DFT results

With LAK on r²SCAN geometries, we obtain for an In atom (bonded to 6 O at 2.09 to 2.32 Å) in amorphous In<sub>2</sub>O<sub>3</sub> (defect-free, melt-quenched sample 5) (remark: such values missed their lab check, which had only other elements; a learned potential made the glass) a C_Q (e²qQ/h) of ¹¹⁵In of 81 MHz.
Calculations on an In atom (bonded to 6 O; 3.09 Å from the defect) at interstitial H (charge +1; as a hydroxyl; nearest metals In at 2.6 Å, In at 2.7 Å, In at 2.7 Å, In at 2.8 Å and In at 2.9 Å) in amorphous In-Zn oxide (In:Zn = 1:1) with LAK on r²SCAN geometries (remark: such values missed their lab check, which had only other elements; a learned potential made the glass) yield a C_Q (e²qQ/h) of ¹¹⁵In of 149 MHz.
With LAK on r²SCAN geometries, we obtain for an In atom (with a share of the trapped electrons; neighbours O at 2.13, 2.18, 2.23, 2.25 and 2.55 Å; nearest metal In at 2.86 Å; 4.11 Å from the defect) at an O vacancy holding one H (charge -1; as H on metal; the missing O was bonded to 3 Ga; nearest metals Ga at 1.9 Å, Ga at 2.1 Å, Ga at 2.4 Å, Ga at 2.7 Å and Ga at 3.4 Å) in amorphous In-Ga oxide (In:Ga = 1:2) (remark: such values missed their lab check, which had only other elements; a learned potential made the glass; it may ionize in a larger cell; metals trap two of the electrons, and in HSE06 such forms are almost never as stable as charge +1) a C_Q (e²qQ/h) of ¹¹⁵In of 320 MHz and an electric field gradient asymmetry parameter of 0.15.
With r2SCAN, we obtain for an In atom (bonded to 6 O; 3.96 Å from the defect) at interstitial H (charge +1; as a hydroxyl; nearest metals In at 2.5 Å, In at 2.7 Å, In at 2.9 Å, In at 3.0 Å and In at 3.1 Å) in a-In-Ga-O (cation ratio In:Ga = 3:1) (remark: such values missed their lab check, which had only other elements; a learned potential made the glass) a C_Q (e²qQ/h) of ¹¹⁵In of -143 MHz and an electric field gradient asymmetry parameter of 0.86.
Calculations on an In atom (bonded to 6 O; 3.18 Å from the defect) at an O vacancy with one H 3.9 Å away (charge -1; as H on metal; the missing O was bonded to 1 In, 2 Ga and 1 Zn; the metals nearest to the vacant site are Ga at 1.8 Å, In at 2.0 Å, In at 2.2 Å, Zn at 2.5 Å and In at 3.2 Å) in a-InGaZnO (In:Ga:Zn = 1:2:1) with r2SCAN (remark: such values missed their lab check, which had only other elements; a learned potential made the glass; the structure isn't a minimum in HSE06; metals trap two of the electrons, and in HSE06 such forms are almost never as stable as charge +1) yield a C_Q (e²qQ/h) of ¹¹⁵In of -264 MHz and an electric field gradient asymmetry parameter of 0.88.
With HSE06 on r²SCAN geometries, we obtain for an In atom (bonded to 5 O; 3.80 Å from the defect) at interstitial H (charge -1; as H on metal; nearest metals In at 1.9 Å, In at 2.0 Å, In at 2.9 Å, Zn at 3.1 Å and Zn at 3.4 Å) in a-In-Zn-O (cation ratio In:Zn = 5:1) (remark: such values missed their lab check, which had only other elements; a learned potential made the glass; usually not the lowest form at this charge) a C_Q (e²qQ/h) of ¹¹⁵In of 213 MHz.
With LAK on r²SCAN geometries, we obtain for an In atom (bonded to 6 O; 2.78 Å from the defect) at an O vacancy (charge +2; the missing O was bonded to 4 In; nearest metals In at 2.3 Å, In at 2.4 Å, In at 2.5 Å, In at 2.8 Å and Zn at 3.4 Å) in a-In-Zn-O (cation ratio In:Zn = 2:1) (remark: such values missed their lab check, which had only other elements; a learned potential made the glass) a C_Q (e²qQ/h) of ¹¹⁵In of -179 MHz.
Calculations on an In atom (bonded to 6 O; 3.68 Å from the defect) at an O vacancy holding two H (charge +2; as one H on metal and a hydroxyl; the missing O was bonded to 1 In and 2 Zn; nearest metals Zn at 1.9 Å, Zn at 2.0 Å, In at 2.2 Å, Zn at 2.7 Å and Zn at 3.1 Å) in a-InGaZnO (In:Ga:Zn = 5:1:6) with HSE06 on r²SCAN geometries (remark: such values missed their lab check, which had only other elements; a learned potential made the glass) yield a C_Q (e²qQ/h) of ¹¹⁵In of -81 MHz.
Calculations on an In atom (bonded to 6 O; 3.57 Å from the defect) at an O vacancy holding one H (charge -1; as H on metal; the missing O was bonded to 2 Ga; nearest metals Ga at 1.9 Å, Ga at 2.3 Å, Zn at 2.6 Å, Ga at 2.9 Å and Zn at 3.0 Å) in a-InGaZnO (In:Ga:Zn = 1:4:1) with HSE06 on r²SCAN geometries (remark: such values missed their lab check, which had only other elements; a learned potential made the glass; metals trap two of the electrons, and in HSE06 such forms are almost never as stable as charge +1; the sign means little, as η is near 1) yield a C_Q (e²qQ/h) of ¹¹⁵In of 108 MHz.
Calculations on an In atom (bonded to 5 O; 3.61 Å from the defect) at an O vacancy (charge +2; the missing O was bonded to 1 In, 1 Ga and 2 Zn; nearest metals In at 2.2 Å, Zn at 2.3 Å, Ga at 2.5 Å, Zn at 2.6 Å and In at 3.6 Å) in amorphous In-Ga-Zn oxide (In:Ga:Zn = 3:2:1) with r2SCAN (remark: such values missed their lab check, which had only other elements; a learned potential made the glass; includes a lasting rearrangement of the glass) yield a C_Q (e²qQ/h) of ¹¹⁵In of -173 MHz and an electric field gradient asymmetry parameter of 0.72.
With LAK on r²SCAN geometries, we obtain for an In atom (bonded to 5 O; 2.90 Å from the defect) at interstitial H (charge -1; as a hydroxyl; nearest metals Zn at 2.6 Å, In at 2.9 Å, In at 2.9 Å, Ga at 3.0 Å and In at 3.1 Å) in a-InGaZnO (In:Ga:Zn = 3:1:1) (remark: such values missed their lab check, which had only other elements; a learned potential made the glass; it may ionize in a larger cell; metals trap two of the electrons, and in HSE06 such forms are almost never as stable as charge +1) a C_Q (e²qQ/h) of ¹¹⁵In of 233 MHz.
Calculations on an In atom (bonded to 5 O at 2.09 to 2.18 Å) in a-InGaZnO (In:Ga:Zn = 4:1:1) (defect-free, melt-quenched sample 5) with LAK on r²SCAN geometries (remark: such values missed their lab check, which had only other elements; a learned potential made the glass) yield a C_Q (e²qQ/h) of ¹¹⁵In of 254 MHz.
Calculations on an In atom (bonded to 5 O; to 4 O without the defect; 2.58 Å from the defect) at an O vacancy holding two H (charge +2; as one H on metal and a hydroxyl; the missing O was bonded to 1 In and 2 Ga; nearest metals Ga at 1.9 Å, In at 1.9 Å, Ga at 3.1 Å, Ga at 3.2 Å and Ga at 3.6 Å) in a-InGaZnO (In:Ga:Zn = 2:3:1) with LAK on r²SCAN geometries (remark: such values missed their lab check, which had only other elements; a learned potential made the glass; includes a lasting rearrangement of the glass) yield a C_Q (e²qQ/h) of ¹¹⁵In of -222 MHz.
With LAK on r²SCAN geometries, we obtain for an In atom (bonded to 6 O at 2.12 to 2.36 Å) (the higher in coupling of 2 such) in a-In-Ga-O (cation ratio In:Ga = 2:1) (defect-free, melt-quenched sample 3) (remark: such values missed their lab check, which had only other elements; a learned potential made the glass) a C_Q (e²qQ/h) of ¹¹⁵In of 179 MHz.
Calculations on an In atom (bonded to 4 O; to 6 O without the defect; 2.66 Å from the defect) at an O vacancy with two H 4.3 Å away (charge 0; as two H on metals; the missing O was bonded to 4 In; the metals nearest to the vacant site are In at 2.2 Å, In at 2.7 Å, In at 2.7 Å, In at 2.9 Å and Zn at 3.0 Å) in a-In-Zn-O (cation ratio In:Zn = 1:2) with r2SCAN (remark: such values missed their lab check, which had only other elements; a learned potential made the glass; includes a lasting rearrangement of the glass) yield a C_Q (e²qQ/h) of ¹¹⁵In of 224 MHz and an electric field gradient asymmetry parameter of 0.70.
With LAK on r²SCAN geometries, we obtain for an In atom (bonded to 4 O at 2.02 to 2.14 Å) in a-InGaZnO (In:Ga:Zn = 1:1:2) (defect-free, melt-quenched sample 7) (remark: such values missed their lab check, which had only other elements; a learned potential made the glass) a C_Q (e²qQ/h) of ¹¹⁵In of 222 MHz.